## V$_{3}$TiO$_{8}$ (P2/m, monoclinic)
CHGNet 0.3.0 (machine-learned potential) results
shear modulus (Hill average): 60.54 GPa
Young's modulus (Hill average): 164.3 GPa
Poisson's ratio (Hill average): 0.357
longitudinal speed of sound in a polycrystal: 7.890 km/s
transverse speed of sound in a polycrystal: 3.722 km/s
elastic Debye temperature: 571.2 K

## ordered Si$_{0.5}$Ge$_{2.5}$N$_{4}$ (Pm, monoclinic), uniaxial strain ε = +2.4% along [010]
PET-OMAD-S (machine-learned potential) results
energy relative to the unstrained cell: 7.908 meV/atom
uniaxial stress, positive in tension: 8.599 GPa